Compound, Space group, Case, Method, Remark, Energy of substitution [eV]
In3Ga5P7As, No. 25, "Al atom occupying a Ga lattice site (site 4 of 5), 1 in every 10 substituted", PBEsol, -, -0.3
elpasolite Rb2NaAlF6, Fm-3m, "Pb substituting for Al, 1 in 4", r2SCAN, doubtful: two programs disagree under PBEsol, 8.3
Ta2Ru3Co3, No. 115, "Nb atom occupying a Ta lattice site (next to 8 Co and 4 Ru), 1 in every 8 substituted", r²SCAN+rVV10, -, 0.3
Li3AlGa2O6, No. 12, "Pb atom occupying a Li lattice site (site 2 of 2), 1 in every 12 substituted", AM05, doubtful: it includes the strain energy of another functional's geometry, 7.4
Mg3YCu8, Cm, "Mn substituting for Cu (site 1 of 4), 1 in 24", BEEF-vdW, doubtful: it includes the strain energy of another functional's geometry, 0.6
GaAl3As4, No. 121, "Sn atom occupying an Al lattice site (site 1 of 2), 1 in every 15 substituted", r2SCAN, doubtful, 2.2
In5AlN3As3, No. 8, "Si atom occupying an As lattice site (site 2 of 3), 1 in every 9 substituted", r2SCAN, -, 1.6
stannite Cu2CdSnSe4, I-42m, "N substituting for Se, 1 in 16", r²SCAN+D3(BJ), -, 2.3
Sc5TeSe5, No. 2, "Br atom occupying a Se lattice site (site 3 of 3), 1 in every 15 substituted", HSE06, -, 1.1
CdGaNO, No. 29, "In atom occupying a Ga lattice site, 1 in every 8 substituted", PBEsol, -, 1.4
MgCu2Zn10, No. 2, "Co atom occupying a Cu lattice site (site 2 of 2), 1 in every 4 substituted", r²SCAN+rVV10, -, 0.2
Ni5GaBi, No. 123, "Ge atom occupying a Bi lattice site, 1 in every 4 substituted", vdW-DF2, doubtful: it includes the strain energy of another functional's geometry, -0.5
BaPd4Bi2, No. 136, "Sb atom occupying a Bi lattice site, 1 in every 8 substituted", HSE06, -, -0.6
NbMo4, No. 87, "Ta atom occupying a Nb lattice site, 1 in every 5 substituted", MS0, doubtful: it includes the strain energy of another functional's geometry, -0.1
BaCu2In, No. 166, "Cd atom occupying an In lattice site, 1 in every 8 substituted", r2SCAN, -, 0.5
FeAl6, No. 63, "Ga atom occupying a Fe lattice site, 1 in every 4 substituted", MACE-MPA-0 (machine-learned potential), -, 2.5
ScMoNi6, No. 25, "Cr atom occupying a Mo lattice site, 1 in every 4 substituted", r²SCAN+rVV10, -, 0.5
ZrIr2Ni, No. 123, "Co atom occupying a Ni lattice site, 1 in every 8 substituted", HSE06, doubtful: it includes the strain energy of another functional's geometry, 0.6
NbSiSb, No. 129, "Bi atom occupying a Sb lattice site, 1 in every 8 substituted", MS-B86bl, doubtful: it includes the strain energy of another functional's geometry, 0.8
YSiO, No. 166, "Sb atom occupying a Si lattice site, 1 in every 14 substituted", r²SCAN+SOC, doubtful: it includes the strain energy of another functional's geometry, 1.2
Sn2WMo2S10, No. 1, "In atom occupying a Sn lattice site, 1 in every 4 substituted", rVV10, -, 0.2
RbLiCrO4, P63, "Zn substituting for Li, 1 in 6", r²SCAN+rVV10, -, 2.1
MgHg2Zn2Te5, No. 119, "Au atom occupying a Mg lattice site, 1 in every 5 substituted", HSE06, doubtful: it includes the strain energy of another functional's geometry, 2.7
MnCuZn6, No. 123, "Cr atom occupying a Mn lattice site, 1 in every 4 substituted", PBEsol, -, 0.5